First-principles data

thermal ALD cycle RhF6 / purge / N2H4 / purge for Rh on Rh(111), doses: 10 Pa for 2 s then 100 Pa for 10 s, with 5 s purges
functional: a mean-field microkinetic model on rev-vdW-DF2 (worse than guessing on published processes)
remark: this model missed its lab check; saturation is unsure, as dense layers rebuild the surface; by-products leave only because the model's crowding weakens their binding; self-limited growth
net Rh growth per cycle (300 °C): 0.57 atoms/nm²
net Rh growth per cycle (400 °C): 0.82 atoms/nm²